DFT results

At the ωB97M(2)//PBE0-D3(BJ) level, the gas-phase reaction Co(hfac)2 → Co(hfac) + hfac (hfac: hexafluoroacetylacetonato) (remark: not checked against measurements) shows a BDE_298 of 433.7 kJ mol⁻¹. According to CCSD(T)//PBE0-D3(BJ), the gas-phase reaction Hf(CH2Ph)Cl3 → HfCl3 + CH2Ph (remark: not checked against measurements) has a BDE_298 of 284.9 kJ mol⁻¹. According to PBE0-D3(BJ), the gas-phase reaction TeH(SiH3) → TeH + SiH3 (remark: spin-orbit coupling is treated only roughly) has a BDE_298 of 258.1 kJ mol⁻¹ and a ΔS_rxn at 298 K and 1 bar of 132 J/(mol K). At the CCSD(T)//PBE0-D3(BJ) level, the gas-phase reaction WCl → W + Cl (remark: a ground state's spin is unsure) shows a BDE_298 of 398.6 kJ mol⁻¹. At the ωB97M-V//PBE0-D3(BJ) level, the gas-phase reaction Ti(NMe2)4(PH3) → Ti(NMe2)4 + PH3 (remark: not checked against measurements; a ligand is only loosely held) shows a BDE_298 of 11.5 kJ mol⁻¹, a ΔGr at 298 K and 1 bar of -25 kJ mol⁻¹, a ΔGr at 500 K and 1 bar of -52 kJ mol⁻¹ and a ΔGr at 700 K and 1 bar of -77 kJ mol⁻¹. At the r²SCAN-D4//PBE0-D3(BJ) level, the gas-phase reaction GaCl2(StBu) → GaCl2 + StBu (remark: not checked against measurements) shows a BDE_298 of 313.0 kJ mol⁻¹. According to CCSD(T)//PBE0-D3(BJ), the gas-phase reaction CrO2(OiPr)2 → CrO2(OiPr) + OiPr (remark: not checked against measurements) has a BDE_298 of 324.4 kJ mol⁻¹. At the CCSD(T)//PBE0-D3(BJ) level, the gas-phase reaction PdCl2(cod) → PdCl(cod) + Cl (cod: 1,5-cyclooctadiene) (remark: not checked against measurements) shows a BDE_298 of 286.4 kJ mol⁻¹. According to CCSD(T)//PBE0-D3(BJ), the gas-phase reaction SbMe2(NHMe) → SbMe2 + NHMe (remark: not checked against measurements) has a BDE_298 of 248.3 kJ mol⁻¹. According to r²SCAN-D4//PBE0-D3(BJ), the gas-phase reaction SnCl2(py) → SnCl2 + pyridine (py: pyridine) (remark: not checked against measurements) has a BDE_298 of 99.5 kJ mol⁻¹. According to ωB97M(2)//PBE0-D3(BJ), the gas-phase reaction Ir(thd)(chd) → Ir(thd) + chd (chd: 1,3-cyclohexadiene, thd: 2,2,6,6-tetramethyl-3,5-heptanedionato) (remark: not checked against measurements) has a BDE_298 of 437.6 kJ mol⁻¹. According to CCSD(T)//PBE0-D3(BJ), the gas-phase reaction ZnCl(OEt) → ZnCl + OEt (remark: not checked against measurements) has a BDE_298 of 365.0 kJ mol⁻¹. According to CCSD(T)//PBE0-D3(BJ), the gas-phase reaction Be(OH)2 → Be(OH) + OH (remark: not checked against measurements) has a BDE_298 of 578.3 kJ mol⁻¹. According to PBE0-D3(BJ), the gas-phase reaction SnF2 → SnF + F (remark: spin-orbit coupling is treated only roughly) has a BDE_298 of 494.5 kJ mol⁻¹ and a ΔS_rxn at 298 K and 1 bar of 118 J/(mol K). According to CCSD(T)//PBE0-D3(BJ), the gas-phase reaction SiMe3(Me-amd) → SiMe3 + Me-amd (Me-amd: N,N'-dimethylacetamidinato) (remark: not checked against measurements; the program warned about an electronic state) has a BDE_298 of 419.2 kJ mol⁻¹. At the PBE0-D3(BJ) level, the gas-phase reaction Fe(CO)4(PEt3) → Fe(CO)3(PEt3) + CO (remark: this method missed its lab check; the functionals disagree widely; a ground state's spin is unsure) shows a BDE_298 of 179.4 kJ mol⁻¹ and a ΔS_rxn at 298 K and 1 bar of 206 J/(mol K).